DFT results

Within r2SCAN+U, tetragonal SrTb2Fe2O7 (space group P4_2/mnm) (remark: 4f levels left out) is found to have a theoretical energy gap of 2.85 eV.

Li2PdPtH6 (space group R-3) was studied in HSE06, where its theoretical energy gap equals 0.00 eV.

Within GW (G0W0 from r2SCAN), h-BN (space group P63/mmc) is found to have a theoretical energy gap of 5.67 eV. In experiments on it, the band gap is 5.8 eV (hexagonal, 298 K).

trigonal LiTlOsCl6 (space group P-31c) was studied in HSE06, where its theoretical energy gap equals 1.60 eV.